DFT results

Mo((CH3)3CN)2(N(CH3)2)2 adsorbed on Si-terminated tetragonal MoSi2(112)
functional: rev-vdW-DF2
ΔZPE of adsorption: 0.11 eV
q_Bader(ads): -0.96 e
ΔΦ_ads at an area of 1.65 nm² per adsorbate: -1.13 eV
highest harmonic vibrational frequency of the adsorbate: 3057 1/cm

SiF3I adsorbate on TaSi2(10-12), Si-terminated
functional: rev-vdW-DF2
ΔZPE of adsorption: 0.02 eV
q_Bader(ads): -0.03 e
ΔΦ_ads at an area of 1.53 nm² per adsorbate: -0.05 eV
highest harmonic vibrational frequency of the adsorbate: 946 1/cm

Al(acac)(CH3)2/Mo(110), acac: acetylacetonate
functional: rev-vdW-DF2
remark: some starts fell apart, so it may be short-lived
ΔZPE of adsorption: -0.11 eV
q_Bader(ads): -1.26 e
ΔΦ_ads at an area of 1.75 nm² per adsorbate: -0.60 eV
highest harmonic vibrational frequency of the adsorbate: 3065 1/cm

SiBr3N(CH3)2 adsorbed on Si-terminated tetragonal WSi2(112)
functional: rev-vdW-DF2
ΔZPE of adsorption: 0.03 eV
q_Bader(ads): -0.03 e
ΔΦ_ads at an area of 1.24 nm² per adsorbate: -0.76 eV
highest harmonic vibrational frequency of the adsorbate: 3036 1/cm

CH3C(CH2)OH/Co(0001) adsorption system
functional: rev-vdW-DF2
ΔZPE of adsorption: -0.03 eV
q_Bader(ads): -0.35 e
ΔΦ_ads at an area of 0.85 nm² per adsorbate: -0.99 eV
highest harmonic vibrational frequency of the adsorbate: 3515 1/cm

HCN adsorbed on Ni/Si-terminated NiSi(111)
functional: rev-vdW-DF2
ΔZPE of adsorption: 0.09 eV
q_Bader(ads): -2.20 e
ΔΦ_ads at an area of 1.16 nm² per adsorbate: -0.04 eV
highest harmonic vibrational frequency of the adsorbate: 2971 1/cm

Al(C2H5)3 adsorbate on Al3Ta(110), Al-terminated
functional: rev-vdW-DF2
remark: some starts fell apart, so it may be short-lived
ΔZPE of adsorption: 0.02 eV
q_Bader(ads): -1.04 e
ΔΦ_ads at an area of 1.4 nm² per adsorbate: -0.35 eV
highest harmonic vibrational frequency of the adsorbate: 2992 1/cm

CO adsorbate on CoSi2(111), Si-terminated
functional: rev-vdW-DF2
ΔZPE of adsorption: 0.08 eV
q_Bader(ads): -0.30 e
ΔΦ_ads at an area of 1.12 nm² per adsorbate: 0.10 eV
highest harmonic vibrational frequency of the adsorbate: 1951 1/cm

NH3/γ-TiAl(110) (Al-terminated)
functional: rev-vdW-DF2
ΔZPE of adsorption: 0.1 eV
q_Bader(ads): -0.06 e
ΔΦ_ads at an area of 1.37 nm² per adsorbate: -0.71 eV
highest harmonic vibrational frequency of the adsorbate: 3420 1/cm

Al/Sc-terminated Al3Sc(111) with adsorbed AlBr2I
functional: rev-vdW-DF2
remark: some starts fell apart, so it may be short-lived
ΔZPE of adsorption: 0 eV
q_Bader(ads): -0.98 e
ΔΦ_ads at an area of 1.16 nm² per adsorbate: 0.50 eV
highest harmonic vibrational frequency of the adsorbate: 385 1/cm

Al(CH2CHCH2)Cl2 adsorbed on Al/Co-terminated CoAl(110)
functional: rev-vdW-DF2
remark: some starts fell apart, so it may be short-lived
ΔZPE of adsorption: 0.02 eV
q_Bader(ads): -0.20 e
ΔΦ_ads at an area of 0.91 nm² per adsorbate: 0.32 eV
highest harmonic vibrational frequency of the adsorbate: 3054 1/cm

SiO/Ru(10-11) adsorption system
functional: rev-vdW-DF2
ΔZPE of adsorption: 0.05 eV
q_Bader(ads): -0.16 e
ΔΦ_ads at an area of 0.93 nm² per adsorbate: -0.03 eV
highest harmonic vibrational frequency of the adsorbate: 762 1/cm

SiBr3Cl adsorbed on Si-terminated ZrSi2(021) (axes c < a < b)
functional: rev-vdW-DF2
ΔZPE of adsorption: 0.01 eV
q_Bader(ads): -0.06 e
ΔΦ_ads at an area of 0.92 nm² per adsorbate: -0.30 eV
highest harmonic vibrational frequency of the adsorbate: 561 1/cm

Al(CH3)2I/Cu(111) adsorption system
functional: rev-vdW-DF2
ΔZPE of adsorption: 0 eV
q_Bader(ads): 0.18 e
ΔΦ_ads at an area of 0.9 nm² per adsorbate: -0.25 eV
highest harmonic vibrational frequency of the adsorbate: 3005 1/cm

atomic I on Ni(111)
functional: rev-vdW-DF2
ΔZPE of adsorption: 0.01 eV
q_Bader(ads): -0.14 e
ΔΦ_ads at an area of 0.85 nm² per adsorbate: -0.34 eV
highest harmonic vibrational frequency of the adsorbate: 124 1/cm

Al(Me-amd)(C2H5)2 adsorbed on Al-terminated θ-CuAl2(001), Me-amd: N,N'-dimethylacetamidinate
functional: rev-vdW-DF2
ΔZPE of adsorption: 0.03 eV
q_Bader(ads): -1.67 e
ΔΦ_ads at an area of 1.83 nm² per adsorbate: -0.21 eV
highest harmonic vibrational frequency of the adsorbate: 3003 1/cm

AlCpCl2 adsorbed on Al-terminated RuAl(100)
functional: rev-vdW-DF2
ΔZPE of adsorption: -0.02 eV
q_Bader(ads): -0.45 e
ΔΦ_ads at an area of 1.07 nm² per adsorbate: 0.40 eV
highest harmonic vibrational frequency of the adsorbate: 3122 1/cm

atomic Br adsorbed on W(110)
functional: rev-vdW-DF2
ΔZPE of adsorption: 0.02 eV
q_Bader(ads): -0.49 e
ΔΦ_ads at an area of 1.14 nm² per adsorbate: -0.19 eV
highest harmonic vibrational frequency of the adsorbate: 159 1/cm

AlH2(N(CH3)2) adsorbed on Al-terminated Al3Ti(110)
functional: rev-vdW-DF2
remark: some starts fell apart, so it may be short-lived
ΔZPE of adsorption: 0.03 eV
q_Bader(ads): -0.97 e
ΔΦ_ads at an area of 1.4 nm² per adsorbate: -0.18 eV
highest harmonic vibrational frequency of the adsorbate: 2995 1/cm

SiCl3F adsorbate on Mo5Si3(110), Si-terminated
functional: rev-vdW-DF2
ΔZPE of adsorption: 0.02 eV
q_Bader(ads): -0.05 e
ΔΦ_ads at an area of 1.01 nm² per adsorbate: 0.08 eV
highest harmonic vibrational frequency of the adsorbate: 899 1/cm

(CH3)3CNH2 adsorbed on Rh(111)
functional: rev-vdW-DF2
ΔZPE of adsorption: 0.03 eV
q_Bader(ads): 0.18 e
ΔΦ_ads at an area of 1.01 nm² per adsorbate: -1.31 eV
highest harmonic vibrational frequency of the adsorbate: 3338 1/cm

CH3CHNCH3(ads) on IrSi(011) (b < a < c setting) with outermost Si layer
functional: rev-vdW-DF2
ΔZPE of adsorption: 0.06 eV
q_Bader(ads): -0.10 e
ΔΦ_ads at an area of 1.57 nm² per adsorbate: -0.97 eV
highest harmonic vibrational frequency of the adsorbate: 3041 1/cm

Al/Ni-terminated NiAl(110) with adsorbed CH3N(CH3)CHCH2
functional: rev-vdW-DF2
ΔZPE of adsorption: 0.04 eV
q_Bader(ads): -0.38 e
ΔΦ_ads at an area of 0.94 nm² per adsorbate: -1.31 eV
highest harmonic vibrational frequency of the adsorbate: 3096 1/cm

SiClF3 adsorbed on Ni-terminated δ-Ni2Si(100) (axes b < a < c)
functional: rev-vdW-DF2
ΔZPE of adsorption: 0.02 eV
q_Bader(ads): -0.02 e
ΔΦ_ads at an area of 1.05 nm² per adsorbate: -0.40 eV
highest harmonic vibrational frequency of the adsorbate: 975 1/cm